First-principles data

reaction Ir(MeCp)(cod)* → Ir(MeCp)* + cod* on Ir(211), cod: 1,5-cyclooctadiene
functional: RPBE//rev-vdW-DF2
remark: an adsorbate's ring lies on the surface, and has nearly left its metal; DFT didn't follow the whole path; an earlier saddle may be higher
Ea from the adsorbed reactant: 0.85 eV

BH₃* → BH₂* + H* step on an Rh(111) slab with 2.5 Me-amd per nm² already adsorbed, 1.57 nm² cell, Me-amd: N,N'-dimethylacetamidinate
functional: optB88-vdW//rev-vdW-DF2
remark: the same calculation in rev-vdW-DF2 missed its lab check on clean surfaces' barriers
Ea from the adsorbed reactant: 0.12 eV
reverse activation barrier from the separately adsorbed products: 0.25 eV

Si₂Cl₆* → SiCl₂SiCl₃* + Cl* on the Si-terminated TaSi₂(10-12) surface with 6.5 CH₃/nm² preadsorbed, 1.53 nm² cell
functional: RPBE//rev-vdW-DF2
remark: the surface itself rearranges; the barrier may be too low, as DFT didn't follow the whole path; the reactant is unbound in this method, so this means little
Ea from the adsorbed reactant: 1.05 eV

reaction Co(tmeda)Cl* → Co(tmeda)* + Cl* on Co/Si-terminated CoSi2(110), tmeda: tetramethylethylenediamine
functional: optB88-vdW//rev-vdW-DF2
remark: the same calculation in rev-vdW-DF2 missed its lab check; only an estimate, as no saddle converged
Ea from the adsorbed reactant: 0.16 eV

hydrogen loss from adsorbed CH₂CH (CH₂CH* → C₂H₂* + H*) on the Si/Ti-terminated C54-TiSi₂(131) slab with bulk axes a < b < c
functional: rev-vdW-DF2
remark: this method missed its lab check
Ea from the adsorbed reactant: 0.69 eV

the reaction Mo(CH2CHCH2)4* → Mo(CH2CHCH2)3* + CH2CHCH2* on Mo(110) precovered with 11.4 O per nm², 1.75 nm² cell
functional: RPBE//rev-vdW-DF2
remark: the layer has a lower arrangement that the search missed; the reactant is unbound in this method, so this means little
Ea from the adsorbed reactant: 2.99 eV

reaction Al(Me-amd)(C2H5)* → Al(Me-amd)* + C2H5* on Al/Cu-terminated θ-CuAl2(101), Me-amd: N,N'-dimethylacetamidinate
functional: RPBE//rev-vdW-DF2
Ea from the adsorbed reactant: 0.41 eV

SiHCl₃* → SiCl₃* + H* step on Ni/Si-terminated NiSi(111) carrying 0.6 preadsorbed 1,4-diisopropyl-1,4-diazabutadiene (iPr-dad) ligands per nm², 1.54 nm² cell, iPr-dad: 1,4-diisopropyl-1,4-diazabutadiene
functional: r²SCAN+rVV10//rev-vdW-DF2
remark: the same calculation in rev-vdW-DF2 missed its lab check on clean surfaces' barriers
Ea from the adsorbed reactant: 0.26 eV
ETS relative to the gas-phase reactant: -0.26 eV

the reaction SiCl4* → SiCl3* + Cl* on Si-terminated NiSi2(111) precovered with 5.2 Cl per nm², 1.15 nm² cell
functional: r²SCAN+rVV10//rev-vdW-DF2
remark: the same calculation in rev-vdW-DF2 missed its lab check on clean surfaces' barriers
Ea from the adsorbed reactant: 1.41 eV
reverse activation barrier from the separately adsorbed products: 1.72 eV
ETS relative to the gas-phase reactant: 0.90 eV

the reaction Ta(N(CH3)2)5(NH3)* → Ta(HN(CH3)2)(N(CH3)2)4(NH2)* on N-terminated ε-TaN(10-11)
functional: RPBE//rev-vdW-DF2
remark: further bonds break past the saddle
Ea from the adsorbed reactant: 1.74 eV

reaction Mo((CH3)3CN)2(N(CH3)2)2* → Mo((CH3)3CN)2(CH3NCH2)(N(CH3)2)* + H* on Si-terminated tetragonal MoSi2(112) precovered with 19.4 Mo per nm², 1.65 nm² cell
functional: rev-vdW-DF2
remark: this method missed its lab check on clean surfaces' barriers; an adsorbed state may be short-lived; only an estimate, as no saddle converged
Ea from the adsorbed reactant: 0.29 eV

the reaction CH3CH2OH* → CH3CH2O* + H* on Ru(0001) precovered with 1.3 dmbd per nm², 1.59 nm² cell, dmbd: 2,3-dimethylbutadiene
functional: r²SCAN+rVV10//rev-vdW-DF2
remark: the same calculation in rev-vdW-DF2 missed its lab check on clean surfaces' barriers
Ea from the adsorbed reactant: 0.73 eV
reverse activation barrier from the separately adsorbed products: 1.46 eV

reaction AlCpCl* → Al(Cp)* + Cl* on Al-terminated Ni2Al3(10-11)
functional: rev-vdW-DF2
remark: this method missed its lab check; the saddle has no imaginary mode on a rigid slab; the saddle is mainly another motion than the bond's breaking
Ea from the adsorbed reactant: 0.18 eV

the reaction CHCHCHCHCHO* → CHCHCHCHCO* + H* on Pt(111)
functional: optB88-vdW//rev-vdW-DF2
remark: the same calculation in rev-vdW-DF2 missed its lab check
Ea from the adsorbed reactant: 0.57 eV

dissociation step *Hf(NH₃)Br₂ → *HfBr₂ + *NH₃ on the (100) facet of HfN terminated by both Hf and N
functional: r²SCAN+rVV10//rev-vdW-DF2
remark: the same calculation in rev-vdW-DF2 missed its lab check
Ea from the adsorbed reactant: 0.83 eV

EtCp release from Al(N(CH₃)₂)2(EtCp)* to Al(N(CH₃)₂)2* on IrAl(110) terminated by both Al and Ir, with the EtCp remaining adsorbed as EtCp*
functional: r²SCAN+rVV10//rev-vdW-DF2
remark: the same calculation in rev-vdW-DF2 missed its lab check; an adsorbate's ring lies on the surface, and has nearly left its metal
Ea from the adsorbed reactant: 0.81 eV

reaction Sc(acac)3* → Sc(acac)2* + acac* on Al/Sc-terminated Al3Sc(111) precovered with 3.4 C2H5 per nm², 2.03 nm² cell, acac: acetylacetonate
functional: optB88-vdW//rev-vdW-DF2
remark: the same calculation in rev-vdW-DF2 missed its lab check on clean surfaces' barriers; the layer rearranges into a higher form than its reference, and a lower one may exist; DFT didn't follow the whole path
Ea from the adsorbed reactant: 0.83 eV

decomposition of surface-bound cyclo[CH(SiCl₃)CHCHCHCH] to surface cyclopentadienyl and surface SiCl₃ on Ti₅Si₃(0001) terminated by both Si and Ti
functional: rev-vdW-DF2
remark: this method missed its lab check; the program warned about an electronic state; only an estimate, as no saddle converged; further bonds break past the saddle
Ea from the adsorbed reactant: 0.42 eV
ETS relative to the gas-phase reactant: -1.88 eV

formation of SiCl₃* and H* from SiHCl₃* on the Co/Si-terminated CoSi(100) slab with Co preadsorbed at an areal density of 20.5 nm⁻², 1.17 nm² cell
functional: r²SCAN+rVV10//rev-vdW-DF2
remark: the same calculation in rev-vdW-DF2 missed its lab check on clean surfaces' barriers; the energy of spin polarization is rev-vdW-DF2's; it may split as it lands; the path may rise further; only an estimate, as no saddle converged; the slab's lower magnetic state isn't used; further bonds break past the saddle
Ea from the adsorbed reactant: 0.14 eV

SiH₂I₂* dissociation into SiHI₂* and H* on Si-terminated NbSi₂(10-12) with 5.2 preadsorbed I atoms per nm², 1.53 nm² cell
functional: RPBE//rev-vdW-DF2
remark: the surface itself rearranges; the reactant is unbound in this method, so this means little
Ea from the adsorbed reactant: 0.96 eV

dissociation of adsorbed Rh(CH₂CHCH₂)(CO)₂ into adsorbed Rh(CH₂CHCH)(CO)₂ and H on Al/Rh-terminated RhAl(110) at a preadsorbed Rh coverage of 15.8 nm⁻², 1.01 nm² cell
functional: optB88-vdW//rev-vdW-DF2
remark: the same calculation in rev-vdW-DF2 missed its lab check on clean surfaces' barriers; it may split as it lands
Ea from the adsorbed reactant: 0.34 eV

reaction Al(Me-amd)Cl2* → Al(Me-amd)Cl* + Cl* on Al/Cu-terminated η2-CuAl(001) (axes b < c < a), Me-amd: N,N'-dimethylacetamidinate
functional: rev-vdW-DF2
remark: this method missed its lab check
Ea from the adsorbed reactant: 0.30 eV
ETS relative to the gas-phase reactant: -1.76 eV

the reaction Zr(CH3)2Cp2* → Zr(CH3)2(Cp)* + (Cp)* on Si-terminated ZrSi2(021) (axes c < a < b)
functional: r²SCAN+rVV10//rev-vdW-DF2
remark: the same calculation in rev-vdW-DF2 missed its lab check; the path may rise further; only an estimate, as no saddle converged
Ea from the adsorbed reactant: 2.26 eV
ETS relative to the gas-phase reactant: 0.85 eV

the reaction SiH3CH3* → SiH2CH3* + H* on Si-terminated MnP-type RhSi(011) (axes b < a < c) precovered with 4.4 PF3 per nm², 1.58 nm² cell
functional: optB88-vdW//rev-vdW-DF2
remark: the same calculation in rev-vdW-DF2 missed its lab check on clean surfaces' barriers
Ea from the adsorbed reactant: 0.24 eV
reverse activation barrier from the separately adsorbed products: 0.56 eV